First-principles data

La dopant on the Hf site at the 180° (010) domain wall in orthorhombic Pca2_1 HfO$_{2}$, with the tetragonal pattern reversed and the polar layers in register, which is locally Pbca, at +1% biaxial strain across the polar axis, charge -1, defect at (0, 0, 0) of the non-polar parent's cell, one defect per 53 Å² of wall, wall moving with oxygen crossing the cation plane / r2SCAN on r2SCAN+rVV10 geometries (remark: not checked against measurements) / domain-wall motion barrier without the defect, for the same wall area: 0.898 eV
La dopant on the Hf site at the 180° (010) domain wall in orthorhombic Pca2_1 Hf$_{0.5}$Zr$_{0.5}$O$_{2}$, tetragonal pattern not reversed, polar layers in register, cations ordered plane by plane alternating along c, biaxially strained -1% across the polar axis, charge -1, defect at (0, 0, 0) of the non-polar parent's unit cell, 53 Å² of wall per defect, wall moves with O kept in its cation tetrahedron / r2SCAN on r2SCAN+rVV10 geometries (remark: not checked against measurements) / domain-wall motion barrier without the defect, for the same wall area: 0.116 eV
substitutional Sr on the Hf site with a paired O vacancy at the 180° domain boundary on the (100) plane in polar Pca2₁ Hf$_{0.5}$Zr$_{0.5}$O$_{2}$, in-register polar layers, opposite tetragonal pattern on each side, c-axis alternating cation layers, defect charge 0, non-polar parent-cell positions (0, 0, 0) and (0.25, -0.25, 0.25), 3-fold-coordinated O site, 1 defect/51 Å² of wall, O traversing the cation plane during wall motion / PBEsol on r2SCAN+rVV10 geometries (remark: not checked against measurements) / domain-wall motion barrier without the defect, for the same wall area: 0.116 eV
Be in place of Ga at the 180° domain wall on (21-30) in wurtzite GaN, an IDB* with a kink every 2½ cells, whose step moves those kinks, charge -1, one defect per 87 Å² of wall / LDA on r2SCAN+rVV10 geometries (remark: not checked against measurements) / domain-wall motion barrier without the defect, for the same wall area: 1.146 eV
a proton bound to O at the 180° domain wall on (110) in tetragonal PbTiO3, with a and b clamped to SrTiO3, charge +1, defect at (0.5, 0.5, 0) of the non-polar parent's cell, one defect per 91 Å² of wall / r2SCAN+rVV10 (remark: not checked against measurements) / domain-wall motion barrier without the defect, for the same wall area: 0.339 eV